Calculated properties

[r2SCAN+rVV10] isolated slab with 6 metal-atom layers built from bulk ferroelectric Pca21 ZrO2 in the (001) orientation, polarization along c, 1×2 surface cell, positive and negative polar surfaces bearing 2 OH⁻ and 2 H⁺ respectively, Al-doped (2 on Zr sites, with 1 O vacancy, per 53 Å² cell), dopants in the surface cation layer on the negative side (remark: this method missed its lab check; includes a lasting rearrangement of the host; the doped film is only metastable with the dopants in the middle): Al segregation energy ΔE_seg (mid-film reference, negative when energetically preferred) = -0.989 eV per Al
[one-shot HSE06 on r2SCAN+rVV10 orbitals and geometries] unsupported (-111) nanosheet comprising 6 cationic layers of m-HfO2 (P21/c), bare, doped with 1 Al for Hf and 1 interstitial H per 44 Å² cell, dopants in the second cation layer (remark: the same calculation in r2SCAN+rVV10 missed its lab check): Al segregation energy ΔE_seg (mid-film reference, negative when energetically preferred) = -0.255 eV per Al